Computed values

[r²SCAN] Sr2Pd3Ga9 (C2/c): orbital-resolved DOS at E_F for Sr 4d (eV⁻¹ per Sr atom) = 0.26, orbital-resolved DOS at E_F for Pd 4d (eV⁻¹ per Pd atom) = 0.11, orbital-resolved DOS at E_F for Ga 4s (eV⁻¹ per Ga atom) = 0.039, orbital-resolved DOS at E_F for Ga 4p (eV⁻¹ per Ga atom) = 0.15